monoclinic AlNbO4 (space group C2/m) was studied in G0W0 from r2SCAN, where its theoretical smallest vertical QP gap minus fundamental QP gap (G₀W₀ without e–h interaction) equals 0.21 eV. AgMg2InSe4 (space group Pmn2_1) was studied in G0W0 from r2SCAN, where its theoretical smallest vertical QP gap minus fundamental QP gap (G₀W₀ without e–h interaction) equals 0.00 eV. Within G0W0 from r2SCAN, Sc2Ti3O9 (space group C2/m) is found to have a theoretical smallest vertical QP gap minus fundamental QP gap (G₀W₀ without e–h interaction) of 0.13 eV. BaSn3O4 (space group P2_1/c) was studied in G0W0 from r2SCAN, where its theoretical smallest vertical QP gap minus fundamental QP gap (G₀W₀ without e–h interaction) equals 0.07 eV. KRe2O4F7 (space group P2/c) was studied in G0W0 from r2SCAN, where its theoretical smallest vertical QP gap minus fundamental QP gap (G₀W₀ without e–h interaction) equals 0.00 eV. Within G0W0 from r2SCAN, ilmenite NaBiO3 (space group R-3) is found to have a theoretical smallest vertical QP gap minus fundamental QP gap (G₀W₀ without e–h interaction) of 0.14 eV. Within G0W0 from r2SCAN, Mg4ZnO5 (space group C2/m) is found to have a theoretical smallest vertical QP gap minus fundamental QP gap (G₀W₀ without e–h interaction) of 0.53 eV. Within G0W0 from r2SCAN, ordered Ba0.5Sr0.5O (space group R-3m) is found to have a theoretical smallest vertical QP gap minus fundamental QP gap (G₀W₀ without e–h interaction) of 0.00 eV. Ba(C2H2O4)(C2O4)·2H2O (space group C2/c) was studied in G0W0 from r2SCAN, where its theoretical smallest vertical QP gap minus fundamental QP gap (G₀W₀ without e–h interaction) equals 0.04 eV. BaBi2O4 (space group C2/m) was studied in G0W0 from r2SCAN, where its theoretical smallest vertical QP gap minus fundamental QP gap (G₀W₀ without e–h interaction) equals 0.02 eV. Rb2Sn3O7 (space group P-1) was studied in G0W0 from r2SCAN, where its theoretical smallest vertical QP gap minus fundamental QP gap (G₀W₀ without e–h interaction) equals 0.02 eV. Within G0W0 from r2SCAN, BaGa(BO3)F2 (space group P6_3/m) is found to have a theoretical smallest vertical QP gap minus fundamental QP gap (G₀W₀ without e–h interaction) of 0.40 eV. AgInS2 (space group Pna2_1) was studied in G0W0 from r2SCAN, where its theoretical smallest vertical QP gap minus fundamental QP gap (G₀W₀ without e–h interaction) equals 0.00 eV. double perovskite Ba2MgWO6 (space group Fm-3m) was studied in G0W0 from r2SCAN, where its theoretical smallest vertical QP gap minus fundamental QP gap (G₀W₀ without e–h interaction) equals 0.06 eV. ordered Hg0.25Cd0.75S (space group P-43m) was studied in G0W0 from r2SCAN, where its theoretical smallest vertical QP gap minus fundamental QP gap (G₀W₀ without e–h interaction) equals 0.00 eV. CdMoTeO6 (space group P-421m) was studied in G0W0 from r2SCAN, where its theoretical smallest vertical QP gap minus fundamental QP gap (G₀W₀ without e–h interaction) equals 0.07 eV. ZrWO5 (space group C2/c) was studied in G0W0 from r2SCAN, where its theoretical smallest vertical QP gap minus fundamental QP gap (G₀W₀ without e–h interaction) equals 0.03 eV. Within G0W0 from r2SCAN, Ba4PtTi3O12 (space group R-3m) is found to have a theoretical smallest vertical QP gap minus fundamental QP gap (G₀W₀ without e–h interaction) of 0.13 eV. Within G0W0 from r2SCAN, K2ZnGe2O6 (space group C222_1) is found to have a theoretical smallest vertical QP gap minus fundamental QP gap (G₀W₀ without e–h interaction) of 0.00 eV. Within G0W0 from r2SCAN, scheelite-type HfGeO4 is found to have a theoretical smallest vertical QP gap minus fundamental QP gap (G₀W₀ without e–h interaction) of 0.11 eV. MgHfO3 (space group R-3) was studied in G0W0 from r2SCAN, where its theoretical smallest vertical QP gap minus fundamental QP gap (G₀W₀ without e–h interaction) equals 0.00 eV. Li4P2O7 (space group P-1) was studied in G0W0 from r2SCAN, where its theoretical smallest vertical QP gap minus fundamental QP gap (G₀W₀ without e–h interaction) equals 0.03 eV. Within G0W0 from r2SCAN, NaAlP2S6 (space group Fdd2) is found to have a theoretical smallest vertical QP gap minus fundamental QP gap (G₀W₀ without e–h interaction) of 0.06 eV. Hf3SnO8 (space group P1) was studied in G0W0 from r2SCAN, where its theoretical smallest vertical QP gap minus fundamental QP gap (G₀W₀ without e–h interaction) equals 0.00 eV.